When Hf(NEtMe)4 adsorbed on bare monoclinic HfO2(-111) (undissociated, 0.76 molecules/nm²) is calculated with rev-vdW-DF2//r2SCAN+rVV10 (remark: not checked against measurements), the adsorption energy E$_{ads}$ (negative = exothermic) is -3.05 eV.